First-principles data

MnNiPtAl (F4̄3m) / MACE-MPA-0 (machine-learned potential) (remark: doubtful: the cell is unstable against strain in DFT) / elastic modulus C11: 173.8 GPa / elastic modulus C12: 181.2 GPa / elastic modulus C44: 96.76 GPa
BiAg₂GaS₄ (I4̄) / DFT-PBEsol (remark: doubtful: the cell is unstable against strain in DFT) / elastic modulus C11: 69.73 GPa / elastic modulus C12: 55.68 GPa / elastic modulus C13: 56.88 GPa / elastic modulus C33: 77.09 GPa / elastic modulus C44: -9.76 GPa
KRb₂BP₂ (I4/mmm) / DFT-PBEsol (remark: doubtful: the cell is unstable against strain in DFT) / elastic modulus C11: 21.39 GPa / elastic modulus C12: 6.47 GPa / elastic modulus C13: 15.11 GPa / elastic modulus C33: 56.48 GPa / elastic modulus C44: -163.6 GPa
Sr₂Zn₂BiSbF₂ (P4mm) / DFT-PBEsol (remark: doubtful: the cell is unstable against strain in DFT) / elastic modulus C11: 96.25 GPa / elastic modulus C12: 30.11 GPa / elastic modulus C13: 33.24 GPa / elastic modulus C33: 57.45 GPa / elastic modulus C44: -10.43 GPa
PtAu₂Al (I4̄m2) / DFT-PBEsol (remark: doubtful: the cell is unstable against strain in DFT) / elastic modulus C11: 158.6 GPa / elastic modulus C12: 258.3 GPa / elastic modulus C13: 163.1 GPa / elastic modulus C33: 242.1 GPa / elastic modulus C44: 35.80 GPa
Mg₂PbZnSe₄ (I4̄2m) / PET-MAD-S 1.6+D3(BJ) (machine-learned potential) / elastic modulus C11: 64.29 GPa / elastic modulus C12: 39.16 GPa / elastic modulus C13: 40.11 GPa / elastic modulus C33: 38.43 GPa / elastic modulus C44: 11.57 GPa
Ti₂Hg (I4/mmm) / PET-OMAD-S (machine-learned potential) / elastic modulus C11: 174.3 GPa / elastic modulus C12: 47.92 GPa / elastic modulus C13: 85.99 GPa / elastic modulus C33: 137.9 GPa / elastic modulus C44: 58.24 GPa
NbNiCu (I4mm) / MACE-MPA-0 (machine-learned potential) (remark: doubtful: the cell is unstable against strain in DFT) / elastic modulus C11: 161.1 GPa / elastic modulus C12: 176.9 GPa / elastic modulus C13: 164.0 GPa / elastic modulus C33: 269.7 GPa / elastic modulus C44: 95.08 GPa
SiRu₂O₆ (P3̄1m) / SevenNet-l3i5 (machine-learned potential) / elastic modulus C11: 305.5 GPa / elastic modulus C12: 363.6 GPa / elastic modulus C13: 253.3 GPa / elastic modulus C33: 442.8 GPa / elastic modulus C44: 157.7 GPa
KrCl₂ (P4₂/mnm) / BEEF-vdW / elastic modulus C11: 3.89 GPa / elastic modulus C12: 5.01 GPa / elastic modulus C13: -0.35 GPa / elastic modulus C33: 9.42 GPa / elastic modulus C44: -0.43 GPa
LuZnGa3 (I4mm) / PET-OMAD-S (machine-learned potential) / elastic modulus C11: 73.76 GPa / elastic modulus C12: 90.64 GPa / elastic modulus C13: 55.85 GPa / elastic modulus C33: 128.9 GPa / elastic modulus C44: -3.10 GPa
TiAuAl (F4̄3m) / EAM (force field) / elastic modulus C11: 79.36 GPa / elastic modulus C12: 86.86 GPa / elastic modulus C44: -12.35 GPa
InS (I4/mmm) / DFT-PBEsol (remark: doubtful: the cell is unstable against strain in DFT) / elastic modulus C11: 50.66 GPa / elastic modulus C12: 87.20 GPa / elastic modulus C13: 33.28 GPa / elastic modulus C33: 67.92 GPa / elastic modulus C44: 13.81 GPa
Na₈SF₆ (R3̄) / DFT-PBEsol / elastic modulus C11: 54.86 GPa / elastic modulus C12: 32.58 GPa / elastic modulus C13: 14.49 GPa / elastic modulus C33: 34.93 GPa / elastic modulus C44: 9.61 GPa
BaRu₂Sn (R3̄m) / MACE-MPA-0 (machine-learned potential) / elastic modulus C11: 121.1 GPa / elastic modulus C12: 137.4 GPa / elastic modulus C13: 22.55 GPa / elastic modulus C33: 102.2 GPa / elastic modulus C44: 19.09 GPa
CsBrCl₂ (P6₃/mmc) / DFT-PBEsol / elastic modulus C11: 10.70 GPa / elastic modulus C12: 7.45 GPa / elastic modulus C13: 6.66 GPa / elastic modulus C33: 10.33 GPa / elastic modulus C44: -0.34 GPa